We ran DFT-PBEsol on trigonal MgZnO2 in P3m1 (constrained to the CdZnO2 lattice) and found that its directionally averaged hole effective mass (harmonic mean) is 0.839 m₀.
We ran DFT-r2SCAN on hexagonal La2O3 (remark: doubtful) and found that its directionally averaged hole effective mass (harmonic mean) is 1.984 m₀.
When an isolated sheet of Sn3GeS8 (uniaxial strain of +3% parallel to the shortest primitive vector) is calculated with PBEsol+D3(BJ), the directionally averaged hole effective mass (harmonic mean) is 0.545 m₀, the strain energy is 7.156 meV atom⁻¹ and the σ2D (uniaxial, tensile positive) is 2.024 N/m.
When scotlandite (PbSO3) ((010) plane strained biaxially by +2.25%, remaining dimensions unchanged) is calculated with LAK, the directionally averaged hole effective mass (harmonic mean) is 2.993 m₀.
When cubic Sc3InN4 in Pm-3m (biaxial ε∥ = -2.4%, (001) plane) is calculated with mBJ, the directionally averaged hole effective mass (harmonic mean) is 0.572 m₀.
When monoclinic Ba2LaNbO6 in C2/m (biaxial ε∥ = -3%, (100) plane) is calculated with PW91 (remark: doubtful), the directionally averaged hole effective mass (harmonic mean) is 3.073 m₀.
We ran rev-vdW-DF2 on rhombohedral In3GaSe2S2 in R3m (biaxial ε∥ = +0.8%, (0001) plane) (remark: doubtful: the gap is so narrow that the bands may be inverted) and found that its directionally averaged hole effective mass (harmonic mean) is 0.240 m₀.
When an isolated sheet of CuCl is calculated with DFT-PBE (remark: doubtful), the directionally averaged hole effective mass (harmonic mean) is 3.368 m₀.